Computed values

formula & functional & remark & result \\
\hline
silicon with an a-Ga₀.₅Si₀.₅O₁.₅N₀.₁₇ overlayer & dielectric-dependent PBE0 & a learned potential made the glass; this method failed its lab check & theoretical insulator bandgap Eg 6.358 eV \\
P63mc BeO(11-20) on R-3m CaCN2(11-20) & r2SCAN+rVV10 & - & work of interfacial separation 0.77 J/m2; shortest film–substrate distance 1.81 Å; interfacial dipole energy 0.78 eV \\
platinum silicide (101) on tin sesquisulfide (101) & r2SCAN+rVV10 & this method failed a lab check: work of separation & work of interfacial separation 0.75 J/m2 \\
gallium nitride with an a-Hf₀.₈B₀.₂O₁.₁₆N₀.₅ overlayer & r2SCAN with hybrid band edges & a learned potential made the glass; this method failed a lab check: barrier for electrons & conduction-edge offset (Hf₀.₈B₀.₂O₁.₁₆N₀.₅ relative to GaN) 1.324 eV \\
TaNi₂/InGaP₂(110) & r2SCAN with HSE06 band edges & this method failed its lab check & n-SBH 0.82 eV; p-SBH 0.91 eV \\
Cd(0001) on PtSi(111) (MnP structure) & r2SCAN+rVV10 & - & work of separation (WoS) 1.67 J/m2; W_adh (upper limit 2 × metal surface energy) 0.92 J/m2; contact angle 0 °; interfacial spacing d 1.86 Å \\
a-ZrO₂ with a CoRu metal gate & r2SCAN with HSE06 band edges & a learned potential made the glass; doubtful & p-SBH 3.394 eV \\
hafnium silicate (101) on iridium oxide (100) & r2SCAN+rVV10 & an idealized interface; this method failed its lab check & inverse areal capacitance of the interface with ions held fixed 2.2 m²/F; excess equivalent oxide thickness Δteq at fixed ionic positions 0.7 Å \\
LaSn3 on Ga2AsSb(110) & DFT-r2SCAN & - & γ_int 0.14 J/m2 \\
InₓGa₁₋ₓP (x = 0.375)/AlAs₁₋ₓPₓ (x = 0.125) interface, strained to GaAs (001) & HSE06 + spin-orbit coupling & - & ΔEc (AlAs₀.₈₇₅P₀.₁₂₅ relative to In₀.₃₇₅Ga₀.₆₂₅P) -0.151 eV; ΔEv (In₀.₃₇₅Ga₀.₆₂₅P relative to AlAs₀.₈₇₅P₀.₁₂₅) 0.174 eV; theoretical energy gap of In₀.₃₇₅Ga₀.₆₂₅P 1.951 eV; theoretical energy gap of AlAs₀.₈₇₅P₀.₁₂₅ 1.974 eV \\
Pm-3m ZrIr3(110) on Ia-3 La2O3(110) & r2SCAN+rVV10 & - & shortest film–substrate distance 2.07 Å; interfacial dipole energy 2.43 eV \\
orthorhombic perovskite barium titanate (010) on molybdenum trioxide (100) & r2SCAN+rVV10 & - & work of interfacial separation 0.33 J/m2; shortest film–substrate distance 2.76 Å; interfacial dipole energy -0.37 eV \\
Fm-3m NiO(100) on C2/m SrBi2O4(100) & r2SCAN+rVV10 & - & work of interfacial separation 0.60 J/m2; shortest film–substrate distance 2.28 Å; interfacial dipole energy 0.90 eV \\
P21 HfZrO4(001) [ferroelectric hafnia (100)] on Pca21 ZrO2(100) & r2SCAN+rVV10 with HSE06 band edges & - & ΔEv (HfZrO₄ relative to ZrO₂) -0.03 eV; ΔEc (HfZrO₄ relative to ZrO₂) 0.19 eV \\
arsenic pentoxide (100) with a cubic cadmium sulfide (100) overlayer & r2SCAN+rVV10 with HSE06 band edges & - & ΔEv (CdS relative to As₂O₅) 1.54 eV; ΔEc (CdS relative to As₂O₅) -0.13 eV \\
crystalline Mo3NbN4 on amorphous Al2O3 with 2 O/nm² between them & DFT-r2SCAN & a learned potential made the glass & workfunction of the detached gate metal 4.811 eV; rigid work of separation 2.888 J/m2 \\
Pd₃Te₂(010) on aluminum phosphide (110) & r2SCAN+rVV10 & this method failed a lab check: work of separation & work of interfacial separation 1.17 J/m2 \\
Pm-3m NbIr3(100) on Pnma Ca2Si(001) & r2SCAN+rVV10 & - & shortest film–substrate distance 2.34 Å; interfacial dipole energy 2.24 eV \\
Ag(001) on Pt-ended PtCoO2(0001) (delafossite structure) & r2SCAN+rVV10 & - & work of separation (WoS) 3.66 J/m2; W_adh (upper limit 2 × metal surface energy) 2.59 J/m2; contact angle 0 °; interfacial spacing d 2.29 Å \\
magnesium germanium phosphide (001) with a zinc tin arsenide (100) overlayer & r2SCAN+rVV10 with HSE06 band edges & not checked against measurements & ΔEv (ZnSnAs₂ relative to MgGeP₂) 0.83 eV; ΔEc (ZnSnAs₂ relative to MgGeP₂) -0.61 eV \\
RhSn₂/cadmium sulfide (0001) & r2SCAN with HSE06 band edges & this method failed its lab check & n-SBH 0.22 eV; p-SBH 1.94 eV \\
CdSe0.0625Te0.9375/Hg0.5Mg0.5Se0.125Te0.875 on CdTe(001) & HSE06 + spin-orbit coupling & - & ΔEc (Hg₀.₅Mg₀.₅Se₀.₁₂₅Te₀.₈₇₅ relative to CdSe₀.₀₆₂₅Te₀.₉₃₇₅) -0.113 eV; ΔEv (CdSe₀.₀₆₂₅Te₀.₉₃₇₅ relative to Hg₀.₅Mg₀.₅Se₀.₁₂₅Te₀.₈₇₅) 0.030 eV; theoretical energy gap of CdSe₀.₀₆₂₅Te₀.₉₃₇₅ 1.199 eV; theoretical energy gap of Hg₀.₅Mg₀.₅Se₀.₁₂₅Te₀.₈₇₅ 1.115 eV \\
hexagonal silicon nitride (0001) with a trigonal lanthanum oxide (0001) overlayer & r2SCAN+rVV10 with HSE06 band edges & - & ΔEv (La₂O₃ relative to Si₃N₄) -2.13 eV; ΔEc (La₂O₃ relative to Si₃N₄) -2.65 eV \\
Cmc21 MoP2(111) on I-42d AgGaS2(101) & r2SCAN+rVV10 & - & shortest film–substrate distance 2.43 Å; interfacial dipole energy -0.05 eV \\
iridium(111) on a Zr-terminated strontium zirconate (010) (orthorhombic perovskite structure) substrate & r2SCAN+rVV10 with HSE06 band edges & - & n-SBH 2.56 eV \\
InₓGa₁₋ₓAs (x = 0.3125)/InₓGa₁₋ₓAs (x = 0.5625) interface, strained to InP (001) & HSE06 + spin-orbit coupling & - & ΔEc (In₀.₅₆₂₅Ga₀.₄₃₇₅As relative to In₀.₃₁₂₅Ga₀.₆₈₇₅As) -0.046 eV; ΔEv (In₀.₃₁₂₅Ga₀.₆₈₇₅As relative to In₀.₅₆₂₅Ga₀.₄₃₇₅As) 0.058 eV; theoretical energy gap of In₀.₃₁₂₅Ga₀.₆₈₇₅As 0.589 eV; theoretical energy gap of In₀.₅₆₂₅Ga₀.₄₃₇₅As 0.601 eV \\
copper(I) bromide (110) on InGaP₂(100) [zincblende (110)] & r2SCAN+rVV10 & - & work of separation (WoS) 1.10 J/m2; shortest cross-interface distance d_min 2.17 Å; dipole at the interface 0.19 eV \\
titanium digermanide (111) on ditungsten carbide (111) & r2SCAN+rVV10 & - & work of interfacial separation 3.43 J/m2; shortest film–substrate distance 2.55 Å; ΔΦ (TiGe₂ relative to W₂C) 0.07 eV \\
CuS2 on 6H-SiC(000-1) & r2SCAN with HSE06 band edges & this method failed its lab check & n-SBH 0.98 eV; p-SBH 1.93 eV \\
tantalum borate (100) on YCuO₂(11-20) & r2SCAN+rVV10 & - & work of interfacial separation 1.52 J/m2; shortest film–substrate distance 1.93 Å; interfacial dipole energy 1.57 eV \\
P213 CoSi(110) on R3c BiAlO3(11-20) & r2SCAN+rVV10 with HSE06 band edges & this method failed a lab check: a barrier's change between two metals on one substrate & p-SBH 2.85 eV \\
NbC on GaN(0001) & DFT-r2SCAN & - & γ_int -0.12 J/m2 \\